We ran PBEsol on HSE06 geometries on a complex of lithium at the gallium position and silicon at the gallium position in gallium(III) nitride (charge 0, spin 1/2, about Cs symmetry, nucleus: Ga with 4 N at 1.93 to 1.95 Å, 1.94 Å from the atom with the most spin) and found that its nuclear quadrupole coupling constant (NQCC) of gallium-69 is 11.5 MHz and its Voronoi atomic spin population ρ is 0.000 electrons.